First-principles data

| Formula | System | Method | Remark | Result |
|---|---|---|---|---|
| Mo(110) surface reaction cyclo[C(CCH)CHCHCHCH](ad) → cyclo[C(C)CHCHCHCH](ad) + CH(ad) | - | optB88-vdW//rev-vdW-DF2 | the same calculation in rev-vdW-DF2 missed its lab check | Ea from the adsorbed reactant 1.12 eV |
| reaction Zn(C2H5)(acac)* → Zn(acac)* + C2H5* on Ru(0001) | acac: acetylacetonate | r2SCAN+rVV10//rev-vdW-DF2 | the same calculation in rev-vdW-DF2 missed its lab check | Ea from the adsorbed reactant 0.27 eV; transition-state energy referenced to the vapor-phase reactant -2.97 eV |